We ran HISS on a (001) slab of Mg₆Pt₅Ag (~14 Å thick ({101} of the parent tetragonal lattice), outermost Mg replaced by Zn) and found that its WF is 4.7 eV.
When monoclinic ScRhPt₂ (No. 12) is calculated with HISS, the atomic volume is 15 Å3/atom.
When Zn on the Ag site (5-fold site) in tetragonal BaAg₃Sn (No. 107) (1 out of 15) is calculated with PET-OMat-S (machine-learned potential), the energy of substitution is -0.1 eV.
We ran LDA on a neutral vacant vanadium site in tetragonal VFePt₂ (No. 123) (supercell size: 32 atoms) (remark: doubtful) and found that its D(E) averaged from about 0.4 eV below to about 0.4 eV above EF is 0.825 states/eV per atom, its spin polarisation near the Fermi level is -59.79 %, its total spin moment ms of the cell is 11.52 μ_B and its largest atomic spin magnetic moment is 2.442 μ_B.
We ran r2SCAN on hexagonal Ca₃IrIn₃Ge₂ (No. 189) and found that its D(E) averaged from about 0.2 eV below to about 0.2 eV above EF is 0.603 states/eV per atom.
When the (10-10) surface of AuCuSn2 (P-3m1) (7.3 Å film) is calculated with r2SCAN, the WF is 4.3 eV.
We ran AM05 on Al on the vanadium site in 1T-VS₂ (Al doping level: 11.1%) and found that its D(E) averaged from about 0.4 eV below to about 0.4 eV above EF is 0.637 states/eV per atom, its spin polarisation near the Fermi level is 13.71 %, its total spin moment ms of the cell is 4 μ_B and its largest atomic spin magnetic moment is 0.515 μ_B.
We ran r2SCAN+SOC on W substituting for Mo in MoNi5 (P-62m) (1 in 6) and found that its D(E) averaged from about 0.4 eV below to about 0.4 eV above EF is 1.077 states/eV per atom.
We ran r2SCAN+SOC on monoclinic BaCu₄P₂ (110) (No. 12) (3.8 Å slab) and found that its surface energy γ is 0.9 J m-2.
We ran r2SCAN on a neutral As-on-P antisite in Ga4P2AsSb (P-4m2) (32-atom cell) and found that its average nearest-neighbor outward relaxation at the defect site is 0.061 angstrom and its maximum atomic displacement in the host lattice is 0.066 angstrom.
When tetragonal MgSc₃In₂ (No. 123) is calculated with PBEsol (remark: without LO-TO splitting), the highest phonon wavenumber at q = 0 (without LO–TO splitting) is 262 cm⁻¹.
When monoclinic Mo₃Al₈ (No. 12) is calculated with LDA, the D(E) averaged from about 0.4 eV below to about 0.4 eV above EF is 0.211 states/eV per atom.
When a nanosheet of trigonal HfW₂O₈ (No. 164) (3L) is calculated with r2SCAN+D3(BJ), the computed bandgap is 4.3 eV.
We ran HISS on tetragonal EuAu₂Ge₂ (100) (No. 139) (4.4 Å slab) and found that its computed bandgap is 0.0 eV.
We ran PBEsol on orthorhombic TaPt₂ (001) (No. 63) (9.5 Å slab) and found that its WF is 5.0 eV.
When C on the H site in a sheet of LuHCl (1 out of 8) is calculated with PBEsol, the total spin moment ms of the cell is 1 μ_B and the largest atomic spin magnetic moment is 0.185 μ_B.
We ran HSE06 on tetragonal Ti₂VSn (No. 123) and found that its D(E) averaged from about 0.2 eV below to about 0.2 eV above EF is 0.498 states/eV per atom and its Fermi velocity averaged over the Fermi surface is 4.471 10⁵ m/s.
When tetragonal YScInAl (No. 99) is calculated with r2SCAN, the D(E) averaged from about 0.4 eV below to about 0.4 eV above EF is 0.561 states/eV per atom.
We ran vdW-DF on Pd substituting for Ni in NiWO4 (P2/c) (25% Pd) (remark: not the ground state; doubtful) and found that its computed largest energy gap near the Fermi level is 0.592 eV. In the lab, undoped NiWO4 (wolframite, P2/c) shows a band gap of 2.97 eV.
We ran r2SCAN+D3(BJ) on monoclinic Ni₂CuTe₆ (No. 12) and found that its lattice parameter a is 12.28 angstrom, its b lattice parameter is 3.861 angstrom, its c lattice constant is 8.601 angstrom, its mass per unit volume is 7.736 g/cm^3, its avg. NN distance rNN is 2.583 angstrom and its lattice parameter β (conventional cell) is 94.58 °.
When tetragonal MnAlSi (110) (No. 107) (10.6 Å slab) is calculated with vdW-DF-C09, the net magnetization is 0.3 μB per atom.
When cubic In₃Sn (No. 221) is calculated with HSEsol (remark: doubtful), the D(E) averaged from about 0.4 eV below to about 0.4 eV above EF is 0.491 states/eV per atom.
When hexagonal LaIrAl (No. 189) is calculated with PBEsol, the bulk elastic modulus is 112 GPa.
When orthorhombic CuMnO₂F₂ (No. 65) is calculated with BEEF-vdW, the D(E) averaged from about 0.4 eV below to about 0.4 eV above EF is 0.537 states/eV per atom, the spin polarisation near the Fermi level is 40.01 % and the largest atomic spin magnetic moment is 3.085 μ_B.
When tetragonal Ga₇CoN₈ (No. 123) (dopants far apart) is calculated with r2SCAN+rVV10 (remark: doubtful: the run may have ended in a false, metastable or unconverged electronic or spin state), the total spin moment ms of the cell is 4.003 μ_B, the largest atomic spin magnetic moment is 1.936 μ_B and the defect–defect interaction energy (negative if attractive) is 1.098 eV.
We ran PBEsol on a neutral C interstitial in hexagonal Ti₂Nb₃CN₄ (No. 187) (supercell size: 40 atoms) and found that its D(E) averaged from about 0.4 eV below to about 0.4 eV above EF is 0.415 states/eV per atom.
When P on the As site in triclinic In₄AsSb₃ (No. 2) (1 out of 4) is calculated with r2SCAN, the lattice parameter a is 4.183 angstrom, the b lattice parameter is 7.310 angstrom, the c lattice constant is 7.417 angstrom, the average distance from the dopant site to its 6 nearest neighbors is 2.785 angstrom and the volume change per atom is -0.461 %.
We ran PBEsol on a neutral vacant Ti site in cubic TiMoMn₄ (No. 216) (24-atom cell, chemical potentials of the pure elements) and found that its energy of formation is 3.9 eV.
We ran r2SCAN+rVV10 on a neutral O interstitial in Au5Cu (P-62m) (36-atom cell, Cu-rich) and found that its energy of formation is 0.7 eV.
We ran HSE06 on zinc-blende BePo (110) (10.3 Å slab) and found that its computed direct band gap is 2.544 eV.
We ran r2SCAN on monoclinic FePSe (001) (No. 14) (10.6 Å slab) and found that its avg. NN distance rNN is 2.209 angstrom, its film thickness (nucleus to nucleus) is 8.950 angstrom and its shortest interatomic contact is 2.115 angstrom.
When monoclinic VNi₅ (110) (No. 12) (12.5 Å slab) is calculated with MEAM (force field), the surface energy γ is 2.2 J m-2.